We ran PBE+D3(BJ) on ordered W0.5Mo0.5S2 in #8 (biaxial ε_∥ = -3.6%, (100) plane) (remark: doubtful) and found that its mean electron mass is 0.46 m_e. We ran DFT (PBE) on GeSc2S2Te2 in #44 (remark: doubtful: the gap is so narrow that the bands may be inverted) and found that its mean electron mass is 0.71 m_e. When TaRuCN in #160 is calculated with DFT (PBEsol) (remark: doubtful: the gap is so narrow that the bands may be inverted), the mean electron mass is 0.57 m_e. When ordered Ba0.875Ca0.125ZrO3 in #221 is calculated with DFT (PBE), the mean electron mass is 0.50 m_e. When Hf2TiSiO8 in I-4m2 is calculated with LAK, the mean electron mass is 1.77 m_e. When Mg2SeTe in Pmn21 is calculated with DFT (PBEsol), the mean electron mass is 0.18 m_e. When Na3NbO8 in #121 is calculated with DFT (PBE), the mean electron mass is 2.41 m_e. When ordered W0.25Mo0.75Se0.75Te1.25 in #156 (+1.12% shear, axes [1-100] and [0001]) is calculated with DFT (LDA), the mean electron mass is 0.47 m_e. We ran DFT (PBEsol) on SnSi5C6 in #156 and found that its mean electron mass is 0.45 m_e. We ran DFT (PBEsol) on cubic cesium hexafluoroaluminate (+2% [111] uniaxial strain, lateral dimensions fixed) and found that its mean electron mass is 0.43 m_e. When Ba3SnTi2O9 in #123 (external pressure of 15 GPa) is calculated with DFT (PBEsol), the mean electron mass is 0.58 m_e. We ran DFT (PBEsol) on HfSn3O8 in #47 (external pressure of 3 GPa) and found that its mean electron mass is 0.20 m_e.